{"compound": "CsBaSbBr6", "space_group": "P312", "method": "DFT (PBEsol)", "formation energy [eV per atom]": -1.55}
{"compound": "BeZnTeSe", "space_group": "P1", "method": "MACE-MPA-0 (machine-learned potential)", "formation energy [eV per atom]": -0.52}
{"compound": "YCuP", "space_group": "P-62m", "method": "r2SCAN+SOC", "formation energy [eV per atom]": -0.89}
{"compound": "BaLaAgO4", "space_group": "I4mm", "method": "OFR2", "formation energy [eV per atom]": -2.12}
{"compound": "Cd6Te4SSe", "space_group": "Cm", "method": "DFT (PBEsol)", "formation energy [eV per atom]": -0.45}
{"compound": "Zr3RhSi3Ge2", "space_group": "P-62m", "method": "HSE06 hybrid DFT", "remark": "doubtful: it includes the strain energy of another functional's geometry", "formation energy [eV per atom]": -0.61}
{"compound": "Be3Cu5S6Se2", "space_group": "P3m1", "method": "DFT-LDA", "formation energy [eV per atom]": -0.55}
{"compound": "ZrNI", "space_group": "P4/nmm", "method": "r2SCAN+D3(BJ)", "formation energy [eV per atom]": -1.72}